First-principles data

## Mn6NiAs2 (P-62m)
LDA+SOC results
remark: doubtful
DOS within ~0.2 eV of E_F: 1.071 states/eV per atom
largest local spin magnetic moment μ_spin: 2.742 μ_B
largest absolute orbital contribution to an atom's magnetic moment: 0.023 μ_B

## La2Mo2Al2C (C2/m), cell parameters taken from La2Fe2Al2C
BLYP results
DOS within ~0.2 eV of E_F: 0.856 states/eV per atom